Calculated properties

BeFeCo2 in Fm-3m; MACE-MPA-0 (machine-learned potential); Hill-averaged shear modulus G_H 93.72 GPa; VRH-averaged elastic modulus E 242.6 GPa; highest zone-center phonon frequency of the computed cell 446.3 cm⁻¹; Voigt-Reuss-Hill Poisson ratio ν_VRH 0.294; speed of sound (longitudinal, polycrystalline) 6.621 km s⁻¹; aggregate shear-wave velocity V_S 3.576 km s⁻¹
cubic lanthanum zinc oxide (La₃ZnO₄) in P4̄3m, cubic; MACE-MPA-0 (machine-learned potential); Hill-averaged shear modulus G_H 9.80 GPa; VRH-averaged elastic modulus E 28.24 GPa; highest zone-center phonon frequency of the computed cell 403.3 cm⁻¹; Voigt-Reuss-Hill Poisson ratio ν_VRH 0.441; speed of sound (longitudinal, polycrystalline) 4.310 km s⁻¹; aggregate shear-wave velocity V_S 1.406 km s⁻¹
Y3Ni2PdAl3 in P-6; MACE-MPA-0 (machine-learned potential); Hill-averaged shear modulus G_H 36.81 GPa; VRH-averaged elastic modulus E 95.55 GPa; highest zone-center phonon frequency of the computed cell 262.3 cm⁻¹; formation energy referenced to the P6̄2m phases of YPdAl and YNiAl -2.644 meV atom⁻¹; Voigt-Reuss-Hill Poisson ratio ν_VRH 0.298; speed of sound (longitudinal, polycrystalline) 4.818 km s⁻¹
hexagonal La-Pd-Pt compound LaPd₃Pt₂ in P6/mmm, hexagonal; PET-OMat-S (machine-learned potential); Hill-averaged shear modulus G_H 48.48 GPa; VRH-averaged elastic modulus E 130.3 GPa; c11 188.1 GPa; c12 117.0 GPa; c13 97.31 GPa; c33 261.4 GPa
Ca3Ag3As2P in P-6; PET-MAD-S 1.6 (machine-learned potential); Hill-averaged shear modulus G_H 40.52 GPa; VRH-averaged elastic modulus E 100.8 GPa; highest zone-center phonon frequency of the computed cell 243.3 cm⁻¹; formation energy referenced to the P6̄2m phases of CaAgP and CaAgAs 0.225 meV atom⁻¹; Voigt-Reuss-Hill Poisson ratio ν_VRH 0.244; speed of sound (longitudinal, polycrystalline) 4.653 km s⁻¹
tetragonal Mn-Fe-Co-Ni compound Mn₂FeCoNi₁₂ in I4/mmm, tetragonal; MEAM (force field); Hill-averaged shear modulus G_H 79.23 GPa; VRH-averaged elastic modulus E 207.8 GPa; highest zone-center phonon frequency of the computed cell 311.4 cm⁻¹; formation energy referenced to the P4/mmm phases of MnCoNi₆ and MnFeNi₆ 10.57 meV atom⁻¹
D03 CoFe₃ in Fm3̄m, cubic; MEAM (force field); Hill-averaged shear modulus G_H 79.83 GPa; VRH-averaged elastic modulus E 210.8 GPa; alloy formation energy referenced to the Im3̄m phases of iron and cobalt -30.72 meV atom⁻¹; Voigt-Reuss-Hill Poisson ratio ν_VRH 0.321; speed of sound (longitudinal, polycrystalline) 6.114 km s⁻¹; aggregate shear-wave velocity V_S 3.142 km s⁻¹
In2GaPAs2 in Imm2; MACE-MPA-0 (machine-learned potential); Hill-averaged shear modulus G_H 26.46 GPa; VRH-averaged elastic modulus E 69.10 GPa; Voigt-Reuss-Hill Poisson ratio ν_VRH 0.306; Vickers hardness H_V from an empirical formula 3.996 GPa; speed of sound (longitudinal, polycrystalline) 4.345 km s⁻¹; aggregate shear-wave velocity V_S 2.299 km s⁻¹
trigonal indium gallium aluminum antimonide (InGaAlSb₃) in P3m1, trigonal; DFT-PBE (remark: doubtful); Hill-averaged shear modulus G_H 22.26 GPa; VRH-averaged elastic modulus E 56.91 GPa; c11 73.88 GPa; c12 32.22 GPa; c13 21.84 GPa; c33 85.46 GPa
tetragonal ordered Ba₂ScTa₀.₅Nb₀.₅O₆ in I4/mmm, tetragonal; MACE-MPA-0 (machine-learned potential); Hill-averaged shear modulus G_H 88.29 GPa; VRH-averaged elastic modulus E 220.0 GPa; highest zone-center phonon frequency of the computed cell 774.5 cm⁻¹; formation energy referenced to the P4/mmm phases of Ba₂ScTaO₆ and Ba₂ScNbO₆ -0.214 meV atom⁻¹
Pb4Te3Se in Pm-3m; DFT (LDA) (remark: doubtful); Hill-averaged shear modulus G_H 31.55 GPa; VRH-averaged elastic modulus E 78.57 GPa; Voigt-Reuss-Hill Poisson ratio ν_VRH 0.245; speed of sound (longitudinal, polycrystalline) 3.280 km s⁻¹; aggregate shear-wave velocity V_S 1.906 km s⁻¹; θ_D from the mean sound velocity 200.8 K
rhombohedral lanthanum lutetium aluminum oxide (LaLuAl₂O₆) in R3, rhombohedral; DFT-PBE; Hill-averaged shear modulus G_H 104.0 GPa; VRH-averaged elastic modulus E 257.9 GPa; highest zone-center phonon frequency of the computed cell 717.6 cm⁻¹; formation energy referenced to the R3c phases of LuAlO₃ and LaAlO₃ 25.77 meV atom⁻¹; Voigt-Reuss-Hill Poisson ratio ν_VRH 0.240; speed of sound (longitudinal, polycrystalline) 6.525 km s⁻¹
tetragonal ordered Cs₀.₂₅K₀.₅Rb₀.₂₅I₀.₅Br₀.₅ in I4̄m2, tetragonal; PET-OMat-S+D3(BJ) (machine-learned potential); Hill-averaged shear modulus G_H 5.78 GPa; VRH-averaged elastic modulus E 14.96 GPa; highest zone-center phonon frequency of the computed cell 131.1 cm⁻¹; formation energy referenced to the I4/mmm phases of CsRb₃I₂Br₂ and CsK₃I₂Br₂ -2.143 meV atom⁻¹; Voigt-Reuss-Hill Poisson ratio ν_VRH 0.294; speed of sound (longitudinal, polycrystalline) 2.461 km s⁻¹
tetragonal CGeSi₂ in P4̄m2, tetragonal; PET-MAD-S 1.6 (machine-learned potential); Hill-averaged shear modulus G_H 73.85 GPa; VRH-averaged elastic modulus E 184.8 GPa; Voigt-Reuss-Hill Poisson ratio ν_VRH 0.251; speed of sound (longitudinal, polycrystalline) 7.542 km s⁻¹; aggregate shear-wave velocity V_S 4.348 km s⁻¹; θ_D from the mean sound velocity 583.2 K
MgSiO3 in C2/m; DFT-PBE; Hill-averaged shear modulus G_H 60.89 GPa; VRH-averaged elastic modulus E 162.1 GPa; vs measured: MgSiO3 (perovskite, Pnma): shear modulus 184.2 GPa (298 K, Voigt-Reuss-Hill average); MgSiO3 (phase not stated): Young's modulus 90 GPa (ceramic)
tetragonal Pd-Ni compound PdNi₃ in P4/mmm, tetragonal; PET-OMat-S (machine-learned potential); Hill-averaged shear modulus G_H 76.68 GPa; VRH-averaged elastic modulus E 202.2 GPa; c11 298.7 GPa; c12 105.5 GPa; c13 160.2 GPa; c33 226.7 GPa